Computed values

According to r²SCAN, MnGaGe (P4/nmm) (-1.2% biaxial strain in the (100) plane) has a DOS within ~0.2 eV of E_F of 0.509 states/eV per atom, a spin polarisation of the electronic states near the Fermi level of -21.48 %, a largest local spin magnetic moment μ_spin of 3.207 μ_B, a strain energy per atom of 2.080 meV atom⁻¹ and an average in-plane stress (tensile positive) of -1.887 GPa. Experimentally, unstrained MnGaGe (Cu2Sb type, P4/nmm) has an ordered moment of 1.66 μB (for Mn, M(I) site). According to HSE12+SOC, 9R-barium metasilicate (-1.2% biaxial strain in the (11-20) plane) has a computed band gap E_g of 6.04 eV. At the PBEsol level, Ge3 Pt2 Zr1 (Pm, #6) (remark: without LO-TO splitting) shows a highest optical phonon frequency at Γ of 251 cm⁻¹. According to MGGAC, Ag2 Ga2 S3 Te1 (P3m1, #156) (at 1 GPa) has a computed band gap E_g of 0.00 eV. According to HSE06, CsCl-type RhIn (Pm-3m) (-3% biaxial strain in the (001) plane, other dimensions held) has a frequency of the lowest Γ-point optical mode (negative values denote imaginary frequencies) of 200.8 cm⁻¹. At the PBEsol level, Be2 Cd3 S3 Te2 (R3m, #160) (remark: doubtful: the gap is so narrow that the bands may be crossed or inverted) shows a computed band gap E_g of 0.02 eV. According to HSE06, Si2GeSn (Cm) has an E_f of 0.39 eV per atom. According to HSE06, cubic tin(IV) oxide (Pa-3, #205) has a computed band gap E_g of 2.67 eV. Experimentally, SnO2 (P42/mnm) has a band gap of 3.5 eV (n-type electrode).